Computed values

At the TASK level, hexagonal HfPo [No. 194] shows a calculated band gap of 0.00 eV.

At the DFT-HSE06 level, rhombohedral CaPdZnGa [No. 160] shows a calculated band gap of 0.00 eV.

At the DFT-HSE06 level, hexagonal BaCuSi [No. 187] shows a calculated band gap of 0.00 eV.

At the DFT (LDA) level, tetragonal PtZn$_{3}$(100) [No. 139] (film thickness 9.3 Å) shows a calculated band gap of 0.00 eV.

According to rVV10, tetragonal Ni$_{5}$GeS$_{2}$ [No. 139] has a calculated band gap of 0.00 eV.

At the DFT-HSE06 level, the (11-20) surface of CaZnAsH [R-3m] (10.2 Å film) shows a calculated band gap of 1.81 eV.

According to DFT-r2SCAN, the (101) surface of MoPt3Cu2 [P4/mmm] (5.3 Å film) has a calculated band gap of 0.00 eV.

According to DFT-r2SCAN, orthorhombic SrCaZnP$_{2}$(010) [No. 36] (film thickness 8.0 Å) has a calculated band gap of 0.87 eV.